Simulation summary

## Sr<sub>2</sub>P<sub>2</sub>Se<sub>6</sub> [P2<sub>1</sub>/c], temperature: 300, mass of: Sr, mass: 118.7
Boltzmann equation in r2SCAN+rVV10, with Sr's mass set to 118.7 results
r2SCAN Boltzmann-transport lattice thermal conductivity κ<sub>lat</sub> at 300 K, averaged over x, y and z, with the mass of one element artificially changed: 1.24 W m-1 K-1
r2SCAN Boltzmann-transport lattice thermal conductivity κ<sub>l</sub> along the best-conducting direction at 300 K after mass substitution on one element: 1.46 W m-1 K-1
smallest principal component of the lattice thermal conductivity tensor at 300 K from the Boltzmann transport equation with r²SCAN and a modified mass for one element: 1.12 W m-1 K-1
κ<sub>lat</sub> anisotropy ratio (max/min) at 300 K from the r2SCAN phonon BTE with mass substitution on a single element: 1.30
direction-averaged κ<sub>L</sub> at 300 K without isotope scattering (r2SCAN phonon BTE, modified atomic mass for one element): 1.24 W m-1 K-1
r²SCAN BTE mode-averaged phonon linewidth normalized by frequency at 300 K with mass substitution on one element: 1.88 %